amorphous 3:1:1 indium-gallium-zinc oxide, O atom (bonded to 3 In and 1 Ga; 2.84 Å from the defect) at interstitial H (charge -1; as a hydroxyl; nearest metals Zn at 2.3 Å, Zn at 2.5 Å, In at 2.5 Å, In at 2.8 Å and Ga at 3.0 Å) by HSE06 on r2SCAN geometries (remark: such values missed their lab check; a learned potential made the glass; metals trap two of the electrons, and in HSE06 such forms are almost never as stable as charge +1; includes a lasting rearrangement of the glass) => C_Q(¹⁷O) -2.52 MHz
InGaZnO₄ in a low-density amorphous state at 5.53 g/cm³, O atom (bonded to 2 Ga and 1 Zn; 3.47 Å from the defect) at an O vacancy (charge +2; the missing O was bonded to 1 In and 3 Zn; nearest metals Zn at 2.1 Å, In at 2.2 Å, Zn at 2.7 Å, Zn at 2.8 Å and Ga at 3.3 Å) by LAK on r2SCAN geometries (remark: such values missed their lab check; a learned potential made the glass; the sign means little, as η is near 1) => C_Q(¹⁷O) 4.73 MHz